First-principles data

Be3B [P-3m1] by DFT (PBE) → energy of formation 0.4 eV/atom